First-principles data

When a surface Zn atom (bonded to 3 O, and to I of the adsorbate; 1.2 Å below the adsorbate-free surface's top heavy atom; one of 2 alike) beside reacted SiH2I2 (split into SiH2 (on O) and 2 × I (on Zn)) on ZnO(0001) (wurtzite, hydroxylated, 5.6 bridging OH/nm²) (coverage 0.92 per nm²) is calculated with r²SCAN ΔSCF on r²SCAN+rVV10 geometries (remark: its lab check passed, but had no case like this; the slab has an unscreened polarization field; other products may be lower), the screening component of the substrate-referenced zinc 2p3/2 binding-energy shift is -0.12 eV.